At the r2SCAN+rVV10 level, substoichiometric polar Pca2_1 HfO2 with uncompensated oxygen vacancies occupying 1.56% of the O sublattice ((111) film at +2% biaxial strain, Hf32O63 cell) (remark: not checked against measurements) shows a mean static permittivity (at fixed strain) of 23.2, a static permittivity normal to the film (at fixed strain) of 21.6, a mean optical permittivity of 4.89, a static permittivity along the long axis a (at fixed strain) of 20.0, a static permittivity along b (at fixed strain) of 25.3 and a static permittivity along the polar axis c (at fixed strain) of 24.2.
At the LDA level, tetragonal P42/nmc Hf0.5Zr0.5O2 with C substituting 6.25% of the cations (stress-free, one quasi-random Hf15Zr15C2O64 cell) (remark: the same calculation in r2SCAN+rVV10 missed its lab check; the tetragonal cell is distorted, and is tetragonal only on average) shows a mean static permittivity (at fixed strain) of 27.1, a lowest principal static permittivity (at fixed strain) of 22.5, a middle principal static permittivity (at fixed strain) of 27.7 and a highest principal static permittivity (at fixed strain) of 31.3.
At the HSE06 level, the monoclinic P21/c phase of ZrO2 with 12.5% of its cations replaced by La, one adjacent cation plane after another along the c axis of the polar phase, and 3.12% of its O atoms removed for charge neutrality (stress-free, Zr28La4O62 cell) shows a mean static permittivity (at fixed strain) of 21.9, a lowest principal static permittivity (at fixed strain) of 19.1, a middle principal static permittivity (at fixed strain) of 22.7 and a highest principal static permittivity (at fixed strain) of 23.8.
At the r2SCAN+rVV10 level, tetragonal (P42/nmc) Hf0.5Zr0.5O2 with Be on 9.38% of the cation sites and compensating vacancies on 4.69% of the O sites (stress-free, one quasi-random Zr15Hf14Be3O61 cell) (remark: this method missed its lab check; the tetragonal cell is distorted, and is tetragonal only on average) shows a mean static permittivity (at fixed strain) of 30.7, a lowest principal static permittivity (at fixed strain) of 22.9, a middle principal static permittivity (at fixed strain) of 31.1 and a highest principal static permittivity (at fixed strain) of 38.1.
At the PBEsol level, tetragonal (P42/nmc) Hf0.5Zr0.5O2 with Dy on 18.8% of the cation sites and compensating vacancies on 4.69% of the O sites (stress-free, one quasi-random Hf13Zr13Dy6O61 cell) (remark: the same calculation in r2SCAN+rVV10 missed its lab check; the tetragonal cell is distorted, and is tetragonal only on average; nearer to cubic than to tetragonal) shows a mean static permittivity (at fixed strain) of 31.1, a lowest principal static permittivity (at fixed strain) of 28.0, a middle principal static permittivity (at fixed strain) of 28.5 and a highest principal static permittivity (at fixed strain) of 36.9.
At the LDA level, TiO2:La (rutile, 2 La_Ti + 1 V_O in 16 f.u.) (lowest arrangement found, stress-free, space group P1, the ideal rutile cell's axes a ≤ b, single domain at 0 K and fixed strain) (remark: the same calculation in r2SCAN+rVV10 missed its lab check; the rutile cell is partly reconstructed; the rutile cell can't hold a distortion that may lower it; the cell is polar, so this may be a frozen ferroelectric's response; undoped rutile TiO2 comes out much too soft) shows a mean static permittivity of 73.1, a static permittivity along a of 55.1, a static permittivity along b of 67.3 and a static permittivity along c of 96.8.
At the PBEsol level, monoclinic (P21/c) Hf0.25Zr0.75O2 with Sc on 6.25% of the cation sites and compensating vacancies on 1.56% of the O sites (stress-free, one quasi-random Zr23Hf7Sc2O63 cell) shows a mean static permittivity (at fixed strain) of 19.8, a lowest principal static permittivity (at fixed strain) of 16.5, a middle principal static permittivity (at fixed strain) of 20.5 and a highest principal static permittivity (at fixed strain) of 22.3.
At the PBEsol level, barium-doped tetragonal ZrO2 (space group P42/nmc) with Ba on 6.25% of its cation sites and compensating vacancies on 3.12% of its O sites (clamped to the polar phase's (111) plane at -2% biaxial strain, in its own lowest orientation, one quasi-random Zr30Ba2O62 cell) (remark: the same calculation in r2SCAN+rVV10 missed its lab check; the tetragonal cell is distorted, and is tetragonal only on average) shows a mean static permittivity (at fixed strain) of 35.0, a static permittivity normal to the film (at fixed strain, with its fourfold axis at about 55° to the film's normal) of 35.8, a lowest principal static permittivity (at fixed strain) of 24.5, a middle principal static permittivity (at fixed strain) of 37.5 and a highest principal static permittivity (at fixed strain) of 43.0.
According to LDA, calcium-doped ZrO2, monoclinic P21/c polymorph, 3.12% cation-site substitution, 1.56% of O sites vacant as compensation (stress-free, one quasi-random Zr31CaO63 cell) has a mean static permittivity (at fixed strain) of 19.2, a lowest principal static permittivity (at fixed strain) of 15.9, a middle principal static permittivity (at fixed strain) of 20.1 and a highest principal static permittivity (at fixed strain) of 21.7.
At the PBEsol level, Nb/N co-doped SrTiO3 perovskite (1 Nb replacing Ti and 1 N replacing O per 4 f.u.) (lowest arrangement found, stress-free, space group P1, pseudocubic axes a ≤ b ≤ c, single domain at 0 K and fixed strain) (remark: the same calculation in r2SCAN+rVV10 missed its lab check; a very soft mode makes the permittivity uncertain along one axis; functionals disagree on whether it's polar; the cell is polar, so this may be a frozen ferroelectric's response; omits the quantum motion that keeps real SrTiO3 non-polar) shows a mean static permittivity of 390, a static permittivity along a of 560, a static permittivity along b of 570 and a static permittivity along c of 43.9.
At the PBEsol level, a (110)-stacked superlattice of MgO and BeO, both in the sodium chloride structure (7 and 1 cation planes in turn, stress-free, space group Pm, pseudocubic axes a ≤ b, single domain at 0 K and fixed strain) (remark: not checked against measurements; r2SCAN+rVV10 misses the rise in permittivity seen in real (Be,Mg)O films) shows a mean static permittivity of 9.93, a static permittivity normal to the layers of 9.45, a static permittivity along a of 9.71, a static permittivity along b of 9.71 and a static permittivity along c of 10.4.
According to r2SCAN, polar orthorhombic (Pca21) Hf0.5Zr0.5O2 with Gd on 12.5% of the cation sites and compensating vacancies on 3.12% of the O sites ((111) film at -2% biaxial strain, one quasi-random Hf14Zr14Gd4O62 cell) (remark: not checked against measurements) has a mean static permittivity (at fixed strain) of 23.3, a static permittivity normal to the film (at fixed strain) of 24.5, a mean optical permittivity of 4.74, a static permittivity along the long axis a (at fixed strain) of 20.3, a static permittivity along b (at fixed strain) of 23.9 and a static permittivity along the polar axis c (at fixed strain) of 25.5.
At the r2SCAN+rVV10 level, calcium-doped tetragonal HfO2 (space group P42/nmc) with Ca on 3.12% of its cation sites and compensating vacancies on 1.56% of its O sites (clamped to the polar phase's (001) plane at 0% biaxial strain, in its own lowest orientation, one quasi-random Hf31CaO63 cell) (remark: this method missed its lab check; linear only in small fields; functionals disagree widely) shows a mean static permittivity (at fixed strain) of 138.9, a static permittivity normal to the film (at fixed strain, with its fourfold axis in the film's plane) of 233.4, a lowest principal static permittivity (at fixed strain) of 18.9, a middle principal static permittivity (at fixed strain) of 76.0 and a highest principal static permittivity (at fixed strain) of 321.9.
According to r2SCAN+rVV10, polar orthorhombic (Pca21) Hf0.5Zr0.5O2 with Ba on 6.25% of the cation sites and compensating vacancies on 3.12% of the O sites ((111) film at -2% biaxial strain, one quasi-random Hf15Zr15Ba2O62 cell) (remark: not checked against measurements) has a mean static permittivity (at fixed strain) of 22.9, a static permittivity normal to the film (at fixed strain) of 25.4, a mean optical permittivity of 4.85, a static permittivity along the long axis a (at fixed strain) of 20.2, a static permittivity along b (at fixed strain) of 21.8 and a static permittivity along the polar axis c (at fixed strain) of 26.7.
At the r2SCAN+rVV10 level, Ce-doped monoclinic HfO2 (P21/c) with 6.25% of cation sites substituted (clamped to the polar phase's (001) plane at +2% biaxial strain, in its own lowest orientation, one quasi-random Hf30Ce2O64 cell) (remark: not checked against measurements) shows a mean static permittivity (at fixed strain) of 18.2, a static permittivity normal to the film (at fixed strain, with its long axis in the film's plane and its twofold axis in the film's plane) of 20.7, a mean optical permittivity of 4.68, a lowest principal static permittivity (at fixed strain) of 15.4, a middle principal static permittivity (at fixed strain) of 18.4 and a highest principal static permittivity (at fixed strain) of 20.7.
According to HSE06, P21/c-phase ZrO2 with 3.12% of the cation sites taken by Y and 1.56% of the anion sites taken by F (stress-free, one quasi-random Zr31YO63F cell) has a mean static permittivity (at fixed strain) of 19.1, a lowest principal static permittivity (at fixed strain) of 16.1, a middle principal static permittivity (at fixed strain) of 19.8 and a highest principal static permittivity (at fixed strain) of 21.3.
At the PBEsol level, a superlattice of alternating (111) layers of perovskite SrTiO3 and LaScO3 (1 and 1 cation planes in turn, stress-free, space group Pc, pseudocubic axes a ≤ b ≤ c, single domain at 0 K and fixed strain) (remark: the same calculation in r2SCAN+rVV10 missed its lab check; the cell is polar, so this may be a frozen ferroelectric's response; omits the quantum motion that keeps real SrTiO3 non-polar) shows a mean static permittivity of 44.1, a static permittivity normal to the layers of 45.4, a static permittivity along a of 45.0, a static permittivity along b of 43.7 and a static permittivity along c of 43.7.
According to PBEsol, polar orthorhombic (Pca21) HfO2 with La on 12.5% of the cation sites and W on 6.25% of the cation sites (stress-free, one quasi-random Hf26La4W2O64 cell) has a mean static permittivity (at fixed strain) of 27.0, a static permittivity along the long axis a (at fixed strain) of 22.1, a static permittivity along b (at fixed strain) of 31.6 and a static permittivity along the polar axis c (at fixed strain) of 27.2.
At the PBEsol level, MgO (halite structure) ((111) film at +1% biaxial strain, space group R-3m, pseudocubic axes a ≤ b ≤ c, single domain at 0 K and fixed strain) (remark: not checked against measurements; r2SCAN+rVV10 misses the rise in permittivity seen in real (Be,Mg)O films) shows a mean static permittivity of 10.6, a static permittivity normal to the film of 10.6, a static permittivity along a of 10.6, a static permittivity along b of 10.6 and a static permittivity along c of 10.6.
At the HSE06 level, tetragonal (P42/nmc) Hf0.5Zr0.5O2 with La on 6.25% of the cation sites and F on 3.12% of the anion sites (stress-free, one quasi-random Hf15Zr15La2O62F2 cell) (remark: the same calculation in r2SCAN+rVV10 missed its lab check; the tetragonal cell is distorted, and is tetragonal only on average) shows a mean static permittivity (at fixed strain) of 48.7, a lowest principal static permittivity (at fixed strain) of 19.7, a middle principal static permittivity (at fixed strain) of 52.7 and a highest principal static permittivity (at fixed strain) of 73.7.
According to LDA, monoclinic (P21/c) Hf0.5Zr0.5O2 with Al on 6.25% of the cation sites, compensating vacancies on 1.56% of the O sites and uncompensated vacancies on 3.12% of the O sites (stress-free, one quasi-random Hf15Zr15Al2O61 cell) (remark: not checked against measurements) has a mean static permittivity (at fixed strain) of 19.0, a mean optical permittivity of 5.66, a lowest principal static permittivity (at fixed strain) of 15.5, a middle principal static permittivity (at fixed strain) of 20.2 and a highest principal static permittivity (at fixed strain) of 21.2.
According to LDA, substoichiometric polar Pca2_1 Hf0.75Zr0.25O2 with uncompensated oxygen vacancies occupying 4.69% of the O sublattice (stress-free, one quasi-random Hf24Zr8O61 cell) (remark: not checked against measurements) has a mean static permittivity (at fixed strain) of 23.0, a mean optical permittivity of 6.13, a static permittivity along the long axis a (at fixed strain) of 20.1, a static permittivity along b (at fixed strain) of 24.9 and a static permittivity along the polar axis c (at fixed strain) of 24.0.
According to PBEsol, polar orthorhombic (Pca21) Hf0.5Zr0.5O2 with Gd on 6.25% of the cation sites and compensating vacancies on 1.56% of the O sites ((111) film at -2% biaxial strain, one quasi-random Hf15Zr15Gd2O63 cell) (remark: not checked against measurements) has a mean static permittivity (at fixed strain) of 23.6, a static permittivity normal to the film (at fixed strain) of 24.4, a mean optical permittivity of 5.27, a static permittivity along the long axis a (at fixed strain) of 20.3, a static permittivity along b (at fixed strain) of 24.8 and a static permittivity along the polar axis c (at fixed strain) of 25.6.
At the r2SCAN+rVV10 level, tetragonal P42/nmc Hf0.5Zr0.5O2 with Ge substituting 6.25% of the cations (clamped to the polar phase's (001) plane at -3% biaxial strain, in its own lowest orientation, one quasi-random Hf15Zr15Ge2O64 cell) (remark: this method missed its lab check; the tetragonal cell is distorted, and is tetragonal only on average) shows a mean static permittivity (at fixed strain) of 27.6, a static permittivity normal to the film (at fixed strain, with its fourfold axis along the film's normal) of 18.1, a lowest principal static permittivity (at fixed strain) of 18.1, a middle principal static permittivity (at fixed strain) of 30.2 and a highest principal static permittivity (at fixed strain) of 34.5.
At the r2SCAN level, P21/c Hf0.5Zr0.5O2 (clamped to the polar phase's (001) plane at +1% biaxial strain, in its own lowest orientation, one quasi-random Hf16Zr16O64 cell) (remark: not checked against measurements) shows a mean static permittivity (at fixed strain) of 19.7, a static permittivity normal to the film (at fixed strain, with its long axis along the film's normal and its twofold axis in the film's plane) of 16.2, a mean optical permittivity of 4.73, a lowest principal static permittivity (at fixed strain) of 15.9, a middle principal static permittivity (at fixed strain) of 21.3 and a highest principal static permittivity (at fixed strain) of 21.7.
According to r2SCAN, polar orthorhombic (Pca21) ZrO2 with Y on 9.38% of the cation sites and V on 9.38% of the cation sites (stress-free, one quasi-random Zr26Y3V3O64 cell) (remark: the polar phase is strongly distorted) has a mean static permittivity (at fixed strain) of 36.6, a static permittivity along the long axis a (at fixed strain) of 26.5, a static permittivity along b (at fixed strain) of 36.1 and a static permittivity along the polar axis c (at fixed strain) of 47.2.
At the PBEsol level, anatase TiO2 ((001) film at -1% biaxial strain, space group I41/amd, the ideal anatase cell's axes a ≤ b, single domain at 0 K and fixed strain) (remark: the same calculation in r2SCAN+rVV10 missed its lab check) shows a mean static permittivity of 43.6, a static permittivity normal to the film of 29.6, a static permittivity along a of 50.7, a static permittivity along b of 50.7 and a static permittivity along c of 29.6.
According to r2SCAN+rVV10, monoclinic P21/c ZrO2 co-doped with Zn (3.12%) and Mo (3.12%) on the cation sublattice (stress-free, one quasi-random Zr30ZnMoO64 cell) has a mean static permittivity (at fixed strain) of 20.8, a lowest principal static permittivity (at fixed strain) of 16.9, a middle principal static permittivity (at fixed strain) of 21.9 and a highest principal static permittivity (at fixed strain) of 23.6.
At the LDA level, beryllium-doped tetragonal HfO2 (space group P42/nmc) with Be on 3.12% of its cation sites and compensating vacancies on 1.56% of its O sites (clamped to the polar phase's (111) plane at 0% biaxial strain, in its own lowest orientation, one quasi-random Hf31BeO63 cell) (remark: the same calculation in r2SCAN+rVV10 missed its lab check; the tetragonal cell is distorted, and is tetragonal only on average; linear only in small fields) shows a mean static permittivity (at fixed strain) of 43.2, a static permittivity normal to the film (at fixed strain, with its fourfold axis at about 55° to the film's normal) of 46.3, a lowest principal static permittivity (at fixed strain) of 20.0, a middle principal static permittivity (at fixed strain) of 48.6 and a highest principal static permittivity (at fixed strain) of 61.0.
At the r2SCAN+rVV10 level, barium-doped tetragonal ZrO2 (space group P42/nmc) with Ba on 3.12% of its cation sites and compensating vacancies on 1.56% of its O sites (clamped to the polar phase's (001) plane at -2% biaxial strain, in its own lowest orientation, one quasi-random Zr31BaO63 cell) (remark: this method missed its lab check) shows a mean static permittivity (at fixed strain) of 49.1, a static permittivity normal to the film (at fixed strain, with its fourfold axis along the film's normal) of 20.9, a lowest principal static permittivity (at fixed strain) of 20.8, a middle principal static permittivity (at fixed strain) of 56.5 and a highest principal static permittivity (at fixed strain) of 70.1.
According to PBEsol, tetragonal P42/nmc ZrO2 with Ge substituting 6.25% of the cations (clamped to the polar phase's (111) plane at +3% biaxial strain, in its own lowest orientation, one quasi-random Zr30Ge2O64 cell) (remark: the same calculation in r2SCAN+rVV10 missed its lab check; the tetragonal cell is distorted, and is tetragonal only on average) has a mean static permittivity (at fixed strain) of 36.8, a static permittivity normal to the film (at fixed strain, with its fourfold axis at about 55° to the film's normal) of 28.9, a lowest principal static permittivity (at fixed strain) of 21.2, a middle principal static permittivity (at fixed strain) of 32.3 and a highest principal static permittivity (at fixed strain) of 56.7.
At the r2SCAN+rVV10 level, P21/c Hf0.5Zr0.5O2 co-doped with 6.25% Gd and 6.25% Sc on the cation sublattice, charge-compensated by vacancies on 3.12% of O sites (stress-free, one quasi-random Hf14Zr14Gd2Sc2O62 cell) shows a mean static permittivity (at fixed strain) of 18.0, a lowest principal static permittivity (at fixed strain) of 15.3, a middle principal static permittivity (at fixed strain) of 18.5 and a highest principal static permittivity (at fixed strain) of 20.2.